AuIn2 [Fm-3m], at 2 GPa; r²SCAN; density of electronic states g(E) within roughly 0.2 eV on either side of the Fermi level 0.319 states/eV per atom; average electron speed at the Fermi level 12.24 10⁵ m/s; direction-averaged ωp 7.700 eV; directionally averaged resistivity–mean free path product 10.90 10⁻¹⁶ Ω m²